Simulation summary

Q: What does transition-state theory on RPBE with PBEsol's prefactor give for Mo/Mo(110), single adatom at a close-packed step with alternating Mo and Ti edge atoms (remark: the same calculation in r2SCAN+rVV10 missed its lab check on barriers; the adatom is metastable, as it's lower once it enters or rearranges the surface; the added element's arrangement is assumed)?
A: The rate per path of descending the step by a hop (25 °C) is 9.2e-24 s⁻¹, the rate per path of descending the step by a hop (100 °C) is 1.3e-16 s⁻¹, the rate per path of descending the step by a hop (250 °C) is 1.8e-08 s⁻¹ and the rate per path of descending the step by a hop (400 °C) is 0.00058 s⁻¹.

Q: What does transition-state theory on RPBE with PBEsol's prefactor give for a single Rh adatom at a square-microfacet (A-type) step on the Ru(0001) surface (remark: the same calculation in r2SCAN+rVV10 missed its lab check on barriers)?
A: The rate per path of descending the step by a hop (25 °C) is 0.35 s⁻¹, the rate per path of descending the step by a hop (100 °C) is 140 s⁻¹, the rate per path of descending the step by a hop (250 °C) is 120000 s⁻¹ and the rate per path of descending the step by a hop (400 °C) is 5.4e+06 s⁻¹.

Task: estimate the transition-state theory on RPBE with r²SCAN+rVV10's prefactor result for Ru/Ir(100), single adatom at a close-packed step (remark: the same calculation in r2SCAN+rVV10 missed its lab check on barriers; functionals disagree on its spin).
Answer: rate per path of descending the step by a hop (25 °C) 2.2e-10 s⁻¹, rate per path of descending the step by a hop (100 °C) 6.3e-06 s⁻¹, rate per path of descending the step by a hop (250 °C) 0.75 s⁻¹ and rate per path of descending the step by a hop (400 °C) 490 s⁻¹

Task: estimate the transition-state theory on r²SCAN+rVV10 result for a single Cu adatom at an A-type step on Cu(111) with In in every other edge site (remark: this method missed its lab check on barriers; the adatom is metastable, as it's lower once it enters or rearranges the surface; the added element's arrangement is assumed).
Answer: rate per path of descending the step by a hop (25 °C) 180 s⁻¹, rate per path of descending the step by a hop (100 °C) 23000 s⁻¹, rate per path of descending the step by a hop (250 °C) 6e+06 s⁻¹ and rate per path of descending the step by a hop (400 °C) 1.3e+08 s⁻¹

Task: estimate the transition-state theory on PBEsol result for a single Rh adatom at an A step (with a square microfacet), with Si in every second site of its edge, of Rh(111) (remark: the same calculation in r2SCAN+rVV10 missed its lab check on barriers; the adatom is metastable, as it's lower once it enters or rearranges the surface; the added element's arrangement is assumed).
Answer: rate per path of descending the step by a hop (25 °C) 11 s⁻¹, rate per path of descending the step by a hop (100 °C) 2200 s⁻¹, rate per path of descending the step by a hop (250 °C) 940000 s⁻¹ and rate per path of descending the step by a hop (400 °C) 2.7e+07 s⁻¹

Q: What does transition-state theory on r²SCAN+rVV10 give for a single Al adatom at a B-type step on Al(111) with 50% In in the edge row, at every other site (remark: this method missed its lab check on barriers; the adatom is metastable, as it's lower once it enters or rearranges the surface; the added element's arrangement is assumed)?
A: The rate per path of descending the step by a hop (25 °C) is 1700 s⁻¹, the rate per path of descending the step by a hop (100 °C) is 120000 s⁻¹, the rate per path of descending the step by a hop (250 °C) is 1.5e+07 s⁻¹ and the rate per path of descending the step by a hop (400 °C) is 2.3e+08 s⁻¹.

Task: estimate the transition-state theory on RPBE with PBEsol's prefactor result for a single Pd adatom at an A-type step on Pd(111) (remark: the same calculation in r2SCAN+rVV10 missed its lab check on barriers; the slab's magnetism may be an artefact).
Answer: rate per path of descending the step by a hop (25 °C) 3600 s⁻¹, rate per path of descending the step by a hop (100 °C) 210000 s⁻¹, rate per path of descending the step by a hop (250 °C) 2.1e+07 s⁻¹ and rate per path of descending the step by a hop (400 °C) 2.7e+08 s⁻¹

Task: estimate the transition-state theory on r²SCAN+rVV10 with RPBE's prefactor result for an isolated nickel adatom at a B step on Ni(111) (remark: this method missed its lab check on barriers).
Answer: rate per path of descending the step by a hop (25 °C) 3.1 s⁻¹, rate per path of descending the step by a hop (100 °C) 750 s⁻¹, rate per path of descending the step by a hop (250 °C) 400000 s⁻¹ and rate per path of descending the step by a hop (400 °C) 1.3e+07 s⁻¹

Task: estimate the transition-state theory on r²SCAN+rVV10 with RPBE's prefactor result for a single Ir adatom at a close-packed step of fcc Co(100) (remark: this method missed its lab check on barriers; the adatom is metastable, as it's lower once it enters or rearranges the surface).
Answer: rate per path of descending the step by a hop (25 °C) 2.1e-13 s⁻¹, rate per path of descending the step by a hop (100 °C) 2.3e-08 s⁻¹, rate per path of descending the step by a hop (250 °C) 0.012 s⁻¹ and rate per path of descending the step by a hop (400 °C) 18 s⁻¹

Q: What does transition-state theory on PBEsol give for a single Co adatom at a B step (with a triangular microfacet) of Pt(111) (remark: the same calculation in r2SCAN+rVV10 missed its lab check on barriers)?
A: The rate per path of descending the step by a hop (25 °C) is 5500 s⁻¹, the rate per path of descending the step by a hop (100 °C) is 310000 s⁻¹, the rate per path of descending the step by a hop (250 °C) is 3.1e+07 s⁻¹ and the rate per path of descending the step by a hop (400 °C) is 4e+08 s⁻¹.

Task: estimate the transition-state theory on r²SCAN+rVV10 result for W/Ag(100), single adatom at a close-packed step (remark: this method missed its lab check on barriers; the adatom is metastable, as it's lower once it enters or rearranges the surface).
Answer: rate per path of descending the step by a hop (25 °C) 0.0017 s⁻¹, rate per path of descending the step by a hop (100 °C) 1.9 s⁻¹, rate per path of descending the step by a hop (250 °C) 5600 s⁻¹ and rate per path of descending the step by a hop (400 °C) 480000 s⁻¹

Q: What does transition-state theory on RPBE with r²SCAN+rVV10's prefactor give for an isolated gold adatom at a B step on Au(111) (remark: the same calculation in r2SCAN+rVV10 missed its lab check on barriers)?
A: The rate per path of descending the step by a hop (25 °C) is 3.5e+08 s⁻¹, the rate per path of descending the step by a hop (100 °C) is 1.9e+09 s⁻¹, the rate per path of descending the step by a hop (250 °C) is 1.3e+10 s⁻¹ and the rate per path of descending the step by a hop (400 °C) is 3.7e+10 s⁻¹.

Task: estimate the transition-state theory on RPBE with PBEsol's prefactor result for a single Mo adatom at a close-packed step of Ta(110) (remark: the same calculation in r2SCAN+rVV10 missed its lab check on barriers).
Answer: rate per path of descending the step by a hop (25 °C) 9.7e-22 s⁻¹, rate per path of descending the step by a hop (100 °C) 5.1e-15 s⁻¹, rate per path of descending the step by a hop (250 °C) 2.4e-07 s⁻¹ and rate per path of descending the step by a hop (400 °C) 0.0042 s⁻¹

Q: What does transition-state theory on PBEsol with r²SCAN+rVV10's prefactor give for Rh/W(110), single adatom at a close-packed step (remark: the same calculation in r2SCAN+rVV10 missed its lab check on barriers)?
A: The rate per path of descending the step by a hop (25 °C) is 2.2e-09 s⁻¹, the rate per path of descending the step by a hop (100 °C) is 3.4e-05 s⁻¹, the rate per path of descending the step by a hop (250 °C) is 2.0 s⁻¹ and the rate per path of descending the step by a hop (400 °C) is 920 s⁻¹.